Simulation summary

HSE06 hybrid DFT gives the (100) facet of triclinic tin mercury sulfide (SnHgS<sub>2</sub>) (P-1) (slab thickness = 7.5 Å) (remark: doubtful: it includes the strain energy of another functional's geometry) a surface energy γ of 0.12 J/m^2. HSE06 hybrid DFT gives the (100) facet of tetragonal CdZn<sub>4</sub>S<sub>4</sub>Se (I-4m2) (slab thickness = 3.9 Å) a computed smallest direct gap of 3.422 eV. MACE-MPA-0 (machine-learned potential) gives Ni4PdAg3 (Fmmm) a transverse acoustic velocity v<sub>T</sub> in polycrystalline form of 2.320 km s⁻¹ and a Θ<sub>D</sub> (elastic) of 319.9 K. DFT (PBEsol) gives monoclinic NbW<sub>3</sub>CN<sub>3</sub> (Cm) an electronic DOS in a window of about ±0.4 eV centered on the Fermi energy of 0.354 states/eV per atom. PBEsol+D3(BJ) gives SiC (Cm) an electronic DOS in a window of about ±0.4 eV centered on the Fermi energy of 0.077 states/eV per atom. HSE06 hybrid DFT predicts that the (001) surface of CaPdIn2 (Cmcm) (3.9 Å film) has a vacuum work function of 3.47 eV. r2SCAN meta-GGA predicts that HfTa2Rh3Zn6 (Cmm2) has a transverse acoustic velocity v<sub>T</sub> in polycrystalline form of 2.345 km s⁻¹ and a Θ<sub>D</sub> (elastic) of 316.4 K. r2SCAN-L predicts that monoclinic NbSnTe<sub>2</sub>SSe (Pm) has a computed bandgap energy of 0.00 eV. r2SCAN+rVV10 predicts that a Cd atom occupying an Ag lattice site in tetragonal Ba-Ag-Zn-Al compound Ba<sub>2</sub>AgZn<sub>4</sub>Al<sub>3</sub> (P-4m2) (substitution level 1/4) has a substitution energy E<sub>sub</sub> of -0.07 eV. PBEsol+DMFT predicts that rhombohedral Fe-Ni compound FeNi<sub>6</sub> (R-3) has a largest paramagnetic-state d-shell local moment at long times of 2.538 μB and a maximum short-time (τ = 0) d-shell moment of 2.764 μB. r2SCAN meta-GGA predicts that a neutral native In interstitial in monoclinic Sr-Ag-In compound Sr<sub>3</sub>Ag<sub>2</sub>In<sub>9</sub> (C2/m) (simulation box of 28 atoms) has a largest displacement of a host atom of 2.563 angstrom. r2SCAN meta-GGA gives a Sb atom occupying a Si lattice site in tetragonal Ag<sub>2</sub>ZnSiTe<sub>4</sub> (I-4) (20% Sb substitution) a net magnetic moment of the simulation cell (spin only) of 1 μB and a highest spin magnetic moment among all atomic sites of 0.115 μB. r2SCAN+rVV10 predicts that baddeleyite-type titanium dioxide (P2<sub>1</sub>/c) has a computed largest energy gap near the Fermi level of 2.651 eV and a computed HOMO-LUMO gap of 2.651 eV. In the lab, TiO2 (phase not stated) shows a band gap of 3.2 eV (pure). SevenNet-0 (machine-learned potential) gives orthorhombic Sc-Ti-Ni-Al compound ScTiNi<sub>4</sub>Al<sub>2</sub> (Amm2) an average volume per atom of 14.0 A^3/atom. r2SCAN meta-GGA gives a Ta atom occupying a Cd lattice site in CdTe (cadmium telluride) (substitution level 1/16) a unit cell dimension a of 6.565 angstrom, an average nearest-neighbor distance at the 4-coordinate dopant site of 2.742 angstrom and a ΔV<sub>atom</sub>/V<sub>atom</sub> of 0.340 %. r2SCAN meta-GGA predicts that a Li atom occupying a Cu lattice site (next to 8 Cu and 4 Ga) in tetragonal Au-Cu-Ga compound AuCu<sub>5</sub>Ga<sub>2</sub> (I4/mmm) (substitution level 1/20) has a unit cell dimension a of 5.321 angstrom, a c-axis length of 7.425 angstrom, an average nearest-neighbor distance at the 12-coordinate dopant site of 2.689 angstrom and a ΔV<sub>atom</sub>/V<sub>atom</sub> of 0.538 %.